Within r2SCAN+rVV10, the phosphorus interstitial (P(i)) in ordered In0.75Al0.25As (P-43m, cubic) (atomically ordered alloy) is found to have a P–As nearest-neighbour bond length for charge +1 of 2.34 Å and a P–As nearest-neighbour bond length for charge 0 of 2.30 Å.